Calculated properties

r2SCAN on HSE06 geometries run on α-aluminum oxide, F on the O site neighboring Ge on the Al site, charge -1, spin 1/2, about C1 symmetry, nucleus: Ge with 2 O at 1.94 to 1.95 Å, part of the defect and with the most spin (remark: this charge is never the stable one) finished: CQ(⁷³Ge) = 145 MHz, atomic spin population (Voronoi partitioning) = 0.556 electrons
PBEsol on HSE06 geometries run on m-zirconium dioxide, Ge on the Zr site neighboring Ta on the Zr site, charge 0, spin 1/2, about C1 symmetry, nucleus: Ge with 3 O at 1.84 to 1.86 Å, part of the defect and with the most spin (remark: this charge is never the stable one) finished: CQ(⁷³Ge) = 23.5 MHz, atomic spin population (Voronoi partitioning) = 0.424 electrons
DD-PBE0 on HSE06 geometries run on rutile GeO2 (space group P42/mnm), Ga on Ge's site, charge 0, spin 1/2, about Cs symmetry, nucleus: Ge with 6 O at 1.83 to 2.00 Å, 2.0 Å from the atom with the most spin (remark: the sign means little, as η is near 1) finished: CQ(⁷³Ge) = 18.7 MHz
PBEsol on HSE06 geometries run on wurtzite aluminum nitride, C on the N site neighboring Ge on the Al site, charge -1, spin 1/2, about Cs symmetry, nucleus: Ge with 1 C at 1.91 Å and 3 N at 2.02 to 2.05 Å, part of the defect and with the most spin (remark: this charge is never the stable one) finished: CQ(⁷³Ge) = 79.5 MHz, atomic spin population (Voronoi partitioning) = 0.238 electrons